compound; system; theory; remark; f-projected spin magnetization within the atom's PAW sphere [electrons]
monoclinic zirconium oxide; Cl–C defect pair (Cl_O–C_O), charge 0, spin 1/2, on the O site with 4 Zr at a mean 2.21 Å and the O site with 3 Zr at a mean 2.09 Å, about C1 symmetry, nucleus: Zr with 5 O at 2.06 to 2.26 Å, 1 C at 2.31 Å and 1 Cl at 2.43 Å, 2.31 Å from the atom with the most spin; HSE06; this charge is never the stable one; 0.001